Simulation summary

Formula & Space group & Case & experimental value & Method & Result \\
\hline
NaReN$_2$ & R3m, no. 160 & temperature: 300 & - & Boltzmann equation in PET-MAD (on a structure that the potential relaxed and DFT didn't) & directionally averaged lattice contribution to the thermal conductivity at 300 K (MLFF + BTE) 61.60 W/m·K; largest eigenvalue of the κ$_l$ tensor at 300 K (MLIP + BTE) 85.70 W/m·K; Boltzmann-transport lattice thermal conductivity κ$_l$ along the poorest-conducting direction at 300 K from a machine-learned force field 13.2 W/m·K; lattice thermal conductivity anisotropy ratio κ$_{max}$/κ$_{min}$ at 300 K (BTE, machine-learned potential) 6.48; κ$_L$,avg (300 K, isotopically pure, BTE, MLIP) 62.80 W/m·K; mode-averaged relative phonon linewidth ⟨Γ/ω⟩ (MLFF + BTE, 300 K) 0.5 % \\
KNb$_2$O$_5$ & Cmmm, no. 65 & - & - & r2SCAN & mean atomic volume 12.5 Å^3/atom \\
LiYMgAs$_2$ & P3m1, no. 156 & - & - & HSE06 & theoretical minimum direct band gap 2.45 eV; mass density 4.16 g cm⁻³; formation energy with respect to competing phases 33 meV per atom \\
RbTaCl$_6$ & C2/c, no. 15 & - & - & r2SCAN+rVV10 & mean atomic volume 26.7 Å^3/atom \\
Ca$_3$Ru(CN)$_4$ & P1, no. 1 & - & - & r2SCAN+rVV10 & mean atomic volume 15.3 Å^3/atom \\
NaBaSi$_2$O$_6$ & Fm-3m, no. 225 & - & - & r2SCAN, harmonic & softest optical mode frequency at the Γ point (r2SCAN, negative for an unstable mode) 182 cm⁻¹; r2SCAN maximum zone-center phonon frequency without the nonanalytic correction 770 cm⁻¹; min. cell-doubling phonon freq. (r2SCAN, imaginary as negative) 117 cm⁻¹; frequency of the most unstable phonon mode from r2SCAN (negative, or 0 if all modes are stable) 0 cm⁻¹; maximum phonon frequency (r2SCAN) 770 cm⁻¹; ⟨ω$_{ph}$⟩ (r2SCAN) 350 cm⁻¹ \\
YAgTe2 & P-3m1 & temperature: 300, carriers: holes, doping: 19 & - & r2SCAN & relative contribution of polar optical phonons to hole scattering in the pure crystal at 300 K 95 %; 1/τ$_{POP}$ (holes, pure crystal, 300 K) 54.9 per ps; DP constant for holes 2.1 eV; high-frequency dielectric constant used as input to AMSET 11.2 \\
Th$_2$Bi & I4/mmm, no. 139 & - & - & r2SCAN & formation energy with respect to competing phases 17 meV per atom; density of states at the Fermi level 0.72 per eV per atom \\
BaInPbH & P3m1, no. 156 & - & - & r2SCAN+rVV10 & mean atomic volume 27.0 Å^3/atom \\
CaLu$_2$Te$_2$Br$_4$ & C2/m, no. 12 & start: r²SCAN & - & GW (G₀W₀@r2SCAN) & theoretical VBM–CBM gap 3.48 eV \\
RbSrAs & P6$_3$/mmc, no. 194 & - & - & HSE06 & theoretical VBM–CBM gap 1.36 eV \\
Hg3Tl & Pm-3m & - & - & r2SCAN & mass density 12.25 g cm⁻³; formation energy with respect to competing phases -3 meV per atom; atomisation energy per atom 0.90 eV per atom; density of states at the Fermi level 0.28 per eV per atom \\
VWP2 & Imm2 & - & - & PBEsol & net magnetization 0.00 μB per atom \\
KBa$_2$Ta$_3$O$_{10}$ & Amm2, no. 38 & - & - & r2SCAN & electron density-of-states effective mass 0.87 m₀; minimum directional electron effective mass 0.30 m₀; interband spacing to the next-higher band at the electron band edge 0.56 eV; hole density-of-states effective mass 2.21 m₀; smallest principal effective mass of holes 1.21 m₀; energy separation to the next band at the valence band maximum 0.25 eV \\
NaBaCuO$_3$ & Cmcm, no. 63 & - & - & r2SCAN+rVV10 with independent particles and HSE06's gap & ε$_∞$ (IPA) 5.84; difference in optical absorption threshold between polarizations 0.10 eV; photovoltaic efficiency limit for an absorber thickness of 500 nm 26.4 %; α at λ = 589 nm 22.08 per μm \\
rock salt ZrN & Fm-3m, no. 225 & - & density 7.349 g/cm³ (NaCl type, X-ray density) & r2SCAN & mass density 7.25 g cm⁻³; formation energy with respect to competing phases -122 meV per atom; density of states at the Fermi level 0.33 per eV per atom \\
YCo$_2$B$_2$ & I4/mmm, no. 139 & - & - & PBEsol & electrical resistivity due to phonon scattering at 300 K along the least resistive direction 8.10 μΩ·cm; maximum-to-minimum directional resistivity ratio 1.76; phonon-limited electrical resistivity at 77 K from the Ziman formula 1.02 μΩ·cm; relative temperature coefficient of the electron-phonon resistivity, d(ln ρ)/dT, at 300 K 0.435 % per K; τ$_{Drude}$(300 K) 21.9 fs; ħω_p (PBEsol) 4.43 eV \\
Cd$_2$Pt$_3$O$_8$ & P6$_3$mc, no. 186 & - & - & r2SCAN & net magnetization 0.00 μB per atom \\
Li$_2$MgGe$_3$ & I4$_1$/amd, no. 141 & - & - & a learned potential, on a structure that the potential relaxed and DFT didn't & volume after relaxation with a machine-learning interatomic potential instead of DFT 16.85 Å^3/atom; MLIP formation energy (MLIP-relaxed structure, no DFT relaxation) -0.176 eV per atom; ΔE$_{MLIP}$ vs. competing phases (MLIP-relaxed, not DFT-relaxed) 97 meV per atom \\
Na$_2$AgAs & Cmcm, no. 63 & gap: HSE06, wavelength: 589, thickness: 500 & - & r2SCAN+rVV10 with independent particles and HSE06's gap, where absorption reaches 1 per μm & E(α = 1 μm⁻¹) 1.54 eV \\
wollastonite-type CaGeO$_3$ & - & - & density 3.75 g/cm³ (wollastonite type) & r2SCAN+rVV10 & mass density 3.73 g cm⁻³; formation energy with respect to competing phases 33 meV per atom; atomisation energy per atom 5.53 eV per atom \\
LaLuS3 & Pnma & - & - & r2SCAN & isotope-pure κ$_{ph}$ at T = 300 K, averaged over directions (BTE, r2SCAN) 1.91 W/m·K; fractional four-phonon contribution to the inverse lifetime of heat-carrying phonons at 300 K from Boltzmann transport theory at the r2SCAN level 14 % \\
BaCa$_2$Ti$_2$H$_{14}$ & I4/mmm, no. 139 & - & - & r2SCAN & enthalpy of formation -0.58 eV per atom \\
Sc$_2$Cl$_3$ & C2/m, no. 12 & - & - & r2SCAN+rVV10 & mass density 2.93 g cm⁻³; formation energy with respect to competing phases -8 meV per atom; atomisation energy per atom 4.55 eV per atom \\